formula; system; functional; remark; isotropic ¹⁷O hyperfine coupling a [MHz]; axial ¹⁷O hyperfine coupling b (A∥ = a + 2b) [MHz]
ferroelectric orthorhombic hafnium dioxide; complex of substitutional Ti on the Hf site and the O self-interstitial, charge +1, spin 1/2, about C1 symmetry, nucleus: O with 3 Hf at 2.06 to 2.14 Å, 2.59 Å from the atom with the most spin; r2SCAN on HSE06 geometries; "this charge is never the stable one; the electron may be partly the host's own; in a test radical the isotropic part was over 25% off the all-electron value"; -6.76; -4.80
sapphire (aluminium oxide); complex of substitutional Hf on the Al site and a missing O atom, charge -2, spin 1/2, about C1 symmetry, nucleus: O with 4 Al at 1.88 to 1.93 Å, 3.38 Å from the atom with the most spin; r2SCAN on HSE06 geometries; in a test radical the isotropic part was over 25% off the all-electron value; -33.8; -3.26